{"compound": "monoclinic zirconia", "space_group": "P2₁/c", "system": "oxygen-site vacancy next to scandium replacing zirconium (V_{O}–Sc_{Zr}), charge 0, spin 1/2, on the O site with 3 Zr at a mean 2.09 Å, about C1 symmetry, nucleus: O with 3 Zr at 2.11 to 2.30 Å and 1 Sc at 2.22 Å, 4.44 Å from the atom with the most spin", "method": "PBEsol on HSE06 geometries", "isotropic hyperfine interaction with the oxygen-17 nucleus [MHz]": -5.51, "electron–nuclear dipolar coupling constant T for ¹⁷O (A∥ = A_iso + 2T) [MHz]": -3.29, "oxygen-17 quadrupole coupling constant (QCC) [MHz]": 0.84, "integrated spin magnetization in the atom's Voronoi volume [electrons]": 0.051}
{"compound": "m-hafnium oxide", "system": "zirconium replacing hafnium next to niobium replacing hafnium (Zr_{Hf}–Nb_{Hf}), charge -1, spin 1, about C1 symmetry, nucleus: O with 3 Hf at 2.13 to 2.21 Å and 1 Nb at 2.22 Å, 2.22 Å from the atom with the most spin", "method": "HSE06", "isotropic hyperfine interaction with the oxygen-17 nucleus [MHz]": 1.48, "electron–nuclear dipolar coupling constant T for ¹⁷O (A∥ = A_iso + 2T) [MHz]": -1.66, "oxygen-17 quadrupole coupling constant (QCC) [MHz]": -0.78, "asymmetry parameter η": 0.13, "integrated spin magnetization in the atom's Voronoi volume [electrons]": 0.062, "p-orbital spin population in the atom's PAW sphere [electrons]": 0.011}
{"compound": "α-alumina", "system": "chlorine replacing oxygen next to chlorine replacing oxygen (Cl_{O}–Cl_{O}), charge +1, spin 1/2, about C1 symmetry, nucleus: O with 4 Al at 1.87 to 1.97 Å, 2.61 Å from the atom with the most spin", "method": "HSE06", "remark": "this charge is never the stable one", "isotropic hyperfine interaction with the oxygen-17 nucleus [MHz]": -122, "electron–nuclear dipolar coupling constant T for ¹⁷O (A∥ = A_iso + 2T) [MHz]": -12.0, "oxygen-17 quadrupole coupling constant (QCC) [MHz]": 2.19, "asymmetry parameter η": 0.54, "integrated spin magnetization in the atom's Voronoi volume [electrons]": 0.096, "atomic s spin population ρs (PAW sphere) [electrons]": 0.013}
{"compound": "HZO", "space_group": "Pc", "system": "strontium replacing hafnium next to magnesium replacing hafnium (Sr_{Hf}–Mg_{Hf}), polar orthorhombic phase, Hf and Zr in alternate (001) planes, charge -1, spin 1/2, about C1 symmetry, nucleus: O with 1 O at 1.33 Å, 1 Mg at 2.13 Å and 1 Zr at 2.27 Å, with the most spin", "method": "r2SCAN on HSE06 geometries", "remark": "this charge is never the stable one; in a test radical the isotropic part was over 25% off the all-electron value", "isotropic hyperfine interaction with the oxygen-17 nucleus [MHz]": -55.2, "electron–nuclear dipolar coupling constant T for ¹⁷O (A∥ = A_iso + 2T) [MHz]": -73.3}